DFT results

## splitting of an adsorbed H<sub>2</sub> molecule into 2 H adatoms on Ir(211)
rev-vdW-DF2 results
remark: this method missed its lab check; it probably has a faster way to split; the saddle is mainly another motion than the bond's breaking
activation energy from the adsorbed reactant: 0.10 eV
transition-state energy referenced to the vapor-phase reactant: 0.04 eV

## clean Ru(0001) single-crystal surface, ordered monolayer of the thiol C11H22S (R-SH → RS* + ½ H2, R = undec-10-enyl), 4.54 molecules per nm², 2 per cell
rev-vdW-DF2 results
remark: this kind of calculation missed its lab check; such tilts were far too large
avg. tail tilt vs. surface normal: 39 °

## hydroxylated α-quartz SiO<sub>2</sub>(0001) surface with a geminal silanol density of 9.7 OH/nm², etch step (*O)2Si(OH)2 + HF(g) + HF(g) → (*O)SiF(OH)2 + *OH + HF(g) (HF breaking the Si-O back bond, with a second HF as the proton's relay), 1.44 nm² cell
RPBE//r²SCAN+rVV10 results
remark: r2SCAN+rVV10 missed its lab check on barriers; a higher saddle may lie on the way; a lower path may exist; the saddle covers only a later part of the step; the saddle covers only part of the step
transition-state energy relative to the adsorbed products: 0.51 eV

## aqueous cleavage of the Si-N bond of SiF2-NH in the ring SiF2NH(SiH2NH)2 (a cluster model of silicon nitride) by water, 3 further explicit waters, in pure water, associative path
r²SCAN-D4/SMD//B3LYP-D4 results
remark: this method missed its lab check
free energy of the pre-reaction complex with respect to the isolated reactants at 25 °C: 22.2 kJ/mol
Gibbs energy of activation Δ‡G for TS1 measured from the isolated reactants (formation of the Si-O bond, 25 °C): 52.5 kJ/mol
ΔG(INT1, adduct) at 25 °C relative to separated reactants: 42.4 kJ/mol
Gibbs free energy change from the isolated reactants to the second transition state (hydrogen transfer) at 25 °C: 44.4 kJ/mol
ΔG of the second intermediate vs. separated reactants (adduct, 25 °C): 24.7 kJ/mol
G(TS3, 2 H transfers) − ΣG(isolated reactants) at 25 °C: 37.5 kJ/mol

## ZnInGaO<sub>4</sub> [R3m], As incorporated on the Ga sublattice, ordered model, charge +2, no free-carrier scattering, 1e20 defects/cm³, 300 K, relaxation-time approximation
HSE06 (partly with r²SCAN force constants) + T-matrix and Boltzmann transport results
remark: the same calculation in r2SCAN missed its lab check on dopants that give free carriers; the defect's scattering is probably a little low; the real, disordered material conducts heat much less well
frequency at which the cumulative κ<sub>L</sub> reaches 50% of its total: 1.7 THz
phonon MFP Λ at κ<sub>cum</sub>/κ<sub>L</sub> = 50%: 200 nm

## clean Al(100) surface after uptake of 9.4 H atoms/nm², removal of one surface atom as AlH3(g), 1.27 nm² cell
rev-vdW-DF2//r²SCAN+rVV10 results
remark: not checked against measurements; an upper bound
energy of removal at the most favourable site found, using surface ligands where any are needed: 1.62 eV

## β-Si<sub>3</sub>N<sub>4</sub>(0001) surface with 6.0 NH<sub>2</sub> groups and 6.0 NH groups per nm², etch step (*N)2(*NH)SiBr + HF(g) + H2O(g) → (*N)2SiBrF···*NH2 + H2O(g) (HF adding across the Si-N back bond (to *NH), with H2O as the proton's relay), 1.50 nm² cell
HSE06-D3(BJ)//r²SCAN+rVV10 results
calculated electronic gap of the starting thin slab model, counting surface states: 4.42 eV
highest occupied level of the slab relative to the vacuum level before reaction: -5.16 eV
slab LUMO energy vs. vacuum before the reaction step: -0.74 eV

## 6-atom Rh cluster on the W(110) surface, lowest form found, unreacted with the surface
PBEsol results
remark: the same calculation in r2SCAN+rVV10 missed its lab check
E<sub>b</sub>/n relative to isolated adatoms (positive = attractive): 0.20 eV
binding energy of one atom to the rest of the adsorbed cluster, relative to an isolated adatom (positive if bound): 0.22 eV
energy per atom above the bulk-metal reference: -0.61 eV
per-atom atomization energy of the supported cluster, to free atoms and the bare surface: 7.29 eV
E<sub>frag</sub> (4 + 2 atoms, fragments adsorbed): 0.45 eV
E<sub>frag</sub> (3 + 3 atoms, fragments adsorbed): 0.51 eV

## AlN(0001) with 3/4 ML NH<sub>2</sub> and 1/4 ML NH<sub>3</sub> on the top-layer Al atoms, reaction N-H* + Ru(cymene)(chd) → N-Ru(chd)(cymene·H)* (Ru(cymene)(chd) = (1,3-cyclohexadiene)(p-cymene)ruthenium), 1.00 nm² cell, gas at 10 Pa
transition-state theory on r²SCAN+rVV10 results
remark: this method missed its lab check on sticking probabilities; a lower path may exist; crowded by its periodic images; the path runs on past a lower product; the polar slab has an unscreened field; the product can fall back, so it assumes a further step that takes 1 s; with estimated vibrations
log10 of the site-normalised net rate (s⁻¹) at 150 °C, parallel reactions not considered: -32.9
log10 of the site-normalised net rate (s⁻¹) at 250 °C, parallel reactions not considered: -29.6
log10 of the site-normalised net rate (s⁻¹) at 350 °C, parallel reactions not considered: -27.3
log10 of the site-normalised net rate (s⁻¹) at 450 °C, parallel reactions not considered: -25.7

## OH-covered Cu<sub>2</sub>O(100) (5.6 bridging OH per nm²), a model for native Cu oxide, reaction O-H* + Ta(NMe2)5 → O-Ta(NMe2)4* + HNMe2 (Ta(NMe2)5 = pentakis(dimethylamido)tantalum), 1.43 nm² cell, gas at 10 Pa
transition-state theory on optB88-vdW//r²SCAN+rVV10 results
remark: not checked against measurements
−k<sub>B</sub> d ln k<sub>des</sub>/d(1/T) of the gaseous product at 250 °C: 0.78 eV
lg(k<sub>des</sub>/s⁻¹) for gaseous product desorption, T = 250 °C: 11.4

## H segregated at the Σ9 (221)[1-10] symmetric tilt grain boundary in bcc Mo, substituting for Mo 2.3 Å from the boundary plane, one solute atom per 0.89 nm²
r2SCAN results
remark: this method missed its lab check; the solute relaxes over 1 Å off that site
segregation energy relative to an interstitial site in bulk Mo (negative = favorable segregation): -0.13 eV

## monoclinic HfO2 [P21/c], interstitial C, charge +1, spin 1/2, about C1 symmetry, nucleus: Hf with 7 O at 2.03 to 2.22 Å, 3.0 Å from the atom with the most spin
HSE06 results
remark: the isotropic part lacks core polarization
A<sub>iso</sub>(¹⁷⁷Hf): 33.7 MHz
¹⁷⁷Hf anisotropic hyperfine parameter b (A∥ = a + 2b): 2.07 MHz

## Si(100)-(2×1), with one H on each dimer atom, reaction Si-H* + Si3H8 → Si-SiH2(SiH3)* + SiH4, 1.18 nm² cell
ωB97M-V//r²SCAN+rVV10 results
remark: r2SCAN+rVV10 missed its lab check on barriers
activation barrier from the adsorbed state: 2.60 eV
apparent activation energy relative to the separated reactants: 1.98 eV

## Ru(Me-amd) adsorbed on Ru/Si-terminated CsCl-type RuSi(110), Me-amd: N,N'-dimethylacetamidinate
rev-vdW-DF2 results
remark: this method missed its lab check
ΔE<sub>form</sub> (ref. Ru(s), CH<sub>4</sub>(g), NH<sub>3</sub>(g), H<sub>2</sub>(g)): 4.72 eV

## Cu [Fm-3m], (223) surface plane, unreconstructed, vicinal to (111)
PBEsol results
remark: not checked against measurements
surface energy γ: 1.8 J m⁻²
experiment: Cu (Fm-3m): mean surface energy 1.78 J/m²

## hydroxylated α-Al<sub>2</sub>O<sub>3</sub>(0001) with a bridging OH density of 15.3 nm⁻², band of the bend of OH bonded to two Al (mixed with the bend of OH bonded to two Al and Mo; the 2nd highest in wavenumber of 4 such; 5 modes per cell) at the reacting site after the step O-H* + O-MoF5* → (O)2MoF4* + HF (earlier: MoF6 binds at O-H and loses F as HF), 1.4 nm² cell
rev-vdW-DF2 results
remark: such values missed their lab check in r2SCAN+rVV10; the product may have lower forms
intensity-weighted ⟨ν̃_harm⟩: 916 1/cm